Calculated properties

HSE06 (VASP) run on O/Ni(111) adsorption system finished: oxygen adsorption energy (θ = 1/4 ML) = -2.07 eV, ΔWF at 1/4 ML coverage = 1.63 eV
CCSD(T) at the basis limit run on loss of CO2 from F(H3SiO)2Si–OCOF finished: reaction barrier = 0.993 eV, reaction energy = -1.012 eV
r2SCAN (VASP, relaxed, arrangements: 3, mesh: 4, test path: True) run on B jump across Si(II)-O-Si(IV) bridge no. 29 (bond angle 160°) in model B of the SiO2/Si(001) interface finished: migration barrier height ΔEm = 0 eV
PET-MAD (a learned potential) run on O/V(110) at +0.5% strain finished: oxygen adsorption energy (θ = 1/4 ML) = -6.43 eV, differential Ead of O (θ from 1/4 to 1/2 ML) = -5.74 eV, adsorption energy of oxygen on increasing the coverage from 1/2 to 1 ML = -4.79 eV, wavenumber of the perpendicular mode of adsorbed O at 1/4 ML = 532 cm^-1
r2SCAN (our DFT code, unrelaxed, k points: 4) run on B for Si in plane 2 (site 2, with 4 Si as neighbours) at a contact of amorphous Ti0.50Si0.50 on Si, sample 10 finished: impurity segregation energy from the bulk = -0.48 eV, electron injection barrier shift = 0.383 eV
PET-MAD (a learned potential) run on Σ3(111) grain boundary in molybdenum with oxygen segregated to interstitial site 2, in a 2-fold cell finished: average segregation energy per defect = -2.13 eV, grain boundary expansion = 0.317 Å
CCSD(T) at the basis limit run on H3Si–PH2 bond insertion by Al(CH3) finished: E_bind of the complex = 11.58 kJ/mol, insertion barrier relative to separated reactants = 50.76 kJ/mol, reaction energy ΔE = -140.92 kJ/mol
PET-MAD (a learned potential, grain ang: 18, relaxed ang: 12) run on Σ27(552) grain boundary in Mo, second form, with its roomy atom taken out finished: average segregation energy per defect = -0.0818 eV, boundary energy γ = 3.20 J/m^2, grain boundary expansion = 0.644 Å
CCSD(T) at the basis limit run on (H3C)3Si-OCF3 finished: energy change on reaction with one CF radical = -2.286 eV
HSE06 + spin-orbit coupling run on gallium dopant replacing silicon at film site 4, next to 6 Ti and 2 Si atoms, in sample 15 of an amorphous Ti0.50Si0.50 contact to silicon finished: impurity segregation energy from the bulk = -1.13 eV, electron injection barrier shift = -0.126 eV
r2SCAN (our DFT code, free layers: 3, k points: 12, layers: 6, spin orbit: False) run on O adsorbed on monolayer Ti on Re(0001) under +3% strain finished: oxygen adsorption energy (θ = 1/4 ML) = -6.83 eV
r2SCAN (VASP, unrelaxed, k points: 2, spin: False) run on B for Si in plane 1 (site 3, with 3 Co and 2 Si as neighbours) at a contact of amorphous Co0.50Si0.50 on Si, sample 4 finished: impurity segregation energy from the bulk = -0.45 eV, electron injection barrier shift = 0.120 eV
r2SCAN (VASP, on a learned potential's structure, mesh: 2) run on Si migration along the Si⁰-Si³⁺-O path at the Si(110)/SiO2 interface (model A, entry 7, Si-Si bond length 2.34 Å, Si-O-Si bond angle 131°) finished: energy difference for the hop (final minus initial) = -0.04 eV
r2SCAN (our DFT code) run on O-covered Rh–Ru–Rh(111) surface finished: oxygen adsorption energy (θ = 1/4 ML) = -1.84 eV, differential Ead of O (θ from 1/4 to 1/2 ML) = -1.27 eV
DFT-r2SCAN run on sample 3 of an amorphous Mo0.33Si0.67 contact on Si with the Sn dopant next to 7 Si at void site 1 of the film finished: dopant-induced volume change ΔV = 9.77 Å³, remaining energy difference once the dopant is removed = 0.00047 eV, magnitude of the volume change remaining once the dopant is removed = 0.16 Å³
r2SCAN (VASP, free layers: 3, k points: 12, layers: 6) run on O/Pd(111) at +1% strain finished: oxygen adsorption energy (θ = 1/4 ML) = -1.53 eV, wavenumber of the perpendicular mode of adsorbed O at 1/4 ML = 459 cm^-1
r2SCAN (VASP, relaxed) run on wide model 8 of the a-Ti0.50Si0.50/Si interface with S_Si in plane 4 (site 6, 4 Si in the first shell) finished: impurity segregation energy from the bulk = -1.38 eV, electron injection barrier shift = -0.430 eV, dopant-induced volume change ΔV = 3.77 Å³
BEEF-vdW (VASP, cutoff ev: 600, free layers: 3, k points: 12, layers: 6, spin orbit: False) run on oxygen on a monolayer of Al on Os on Ir(111) finished: oxygen adsorption energy (θ = 1/4 ML) = -4.64 eV, wavenumber of the perpendicular mode of adsorbed O at 1/4 ML = 466 cm^-1
the mean of r2SCAN and BEEF-vdW run on oxygen on Tc(0001) at +3% strain finished: oxygen adsorption energy (θ = 1/4 ML) = -3.82 eV, ΔE for exchanging the top two layers in the presence of oxygen = 0.00 eV/atom
the mean of r2SCAN and BEEF-vdW run on oxygen adsorbed on an Ir bilayer on Rh(111) at a strain of -3% finished: oxygen adsorption energy (θ = 1/4 ML) = -1.42 eV, wavenumber of the perpendicular mode of adsorbed O at 1/4 ML = 529 cm^-1, ΔE for exchanging the top two layers in the presence of oxygen = 0.00 eV/atom
PET-MAD (a learned potential) run on a Σ11(113) grain boundary in Cu with C in hole 1 and C for its roomy atom and P for its tight atom, in a 3-fold cell finished: average segregation energy per defect = -0.53 eV, grain boundary expansion = 1.04 Å
HSE06 + spin-orbit coupling run on B for Si in plane 4 (site 2, with 4 Si as neighbours) at a contact of amorphous Hf0.50Si0.50 on Si, sample 1 finished: impurity segregation energy from the bulk = -0.66 eV, electron injection barrier shift = 0.968 eV
r2SCAN (our DFT code) run on O2 on strained Ru(0001) (ε = +2%) with 3/4 ML O* finished: dissociation barrier of O2 = 0.03 eV, dissociative ΔE_ads of O2 = -3.92 eV, work function of the surface before the arrival of O2 = 6.36 eV
the mean of r2SCAN and BEEF-vdW run on atomic oxygen on the Ru monolayer supported on Os/Pt(111) at a strain of +3% finished: adsorption energy of oxygen on increasing the coverage from 1/2 to 1 ML = -2.09 eV, ΔE for exchanging the top two layers in the presence of oxygen = 0.10 eV/atom
the mean of r2SCAN and BEEF-vdW run on O on Ru–Os–Ru(0001) under +3% strain finished: oxygen adsorption energy (θ = 1/4 ML) = -2.97 eV, ΔE for exchanging the top two layers in the presence of oxygen = 0.19 eV/atom
kinetic Monte Carlo on the mean of r2SCAN and BEEF-vdW run on oxygen on a monolayer of Rh on Pt(111), after 300 L of O2 at 600 K finished: O* coverage = 0.74 ML
r2SCAN (VASP, unrelaxed, k points: 3) run on As for Ge in plane 4 (site 6, with 2 Ge and 2 Si as neighbours) at a contact of amorphous Ti0.50(Si,Ge)0.50 on Si0.5Ge0.5, wide sample 6 finished: impurity segregation energy from the bulk = -0.61 eV, electron injection barrier shift = -0.456 eV
a tunnelling model on HSE06 + spin-orbit coupling run on sample 6 of the Si0.5Ge0.5/amorphous Ti0.50(Si,Ge)0.50 junction with P in place of Si at site 3 of plane 1 (adjacent to 4 Ti and 2 Si) finished: log10 of the specific contact resistivity in Ω·cm² = -8.69
r2SCAN (VASP, on a learned potential's structure, cutoff ev: 450, mesh ang: 32) run on Σ5(210) grain boundary in copper with one sulfur atom in interstitial position 1 and another replacing the host atom at the large-volume site finished: average segregation energy per defect = -1.41 eV
r2SCAN (our DFT code, cutoff ev: 450, free layers: 2, k points: 12, layers: 4) run on O/Os(0001) adsorption system finished: oxygen adsorption energy (θ = 1/4 ML) = -2.77 eV, ΔWF at 1/4 ML coverage = -0.03 eV
DFT-r2SCAN run on In_Ge at film site 17 of the a-Ti0.50(Si,Ge)0.50/Si0.5Ge0.5 contact (wide sample 3, neighbors: 5 Ti, 1 Ge, 3 Si) finished: dopant-induced volume change ΔV = 6.41 Å³, remaining energy difference once the dopant is removed = 0.00073 eV, magnitude of the volume change remaining once the dopant is removed = 0.14 Å³
DFT-HSE06 run on H hopping along Si⁰-Si¹⁺-O at a thick Si(001)/SiO2 interface, model H (entry 29: Si-Si 2.36 Å, Si-O-Si 145°) finished: formation energy (reference: atom in c-Si) = -0.06 eV, energy difference for the hop (final minus initial) = -0.130 eV, migration barrier height ΔEm = 0.89 eV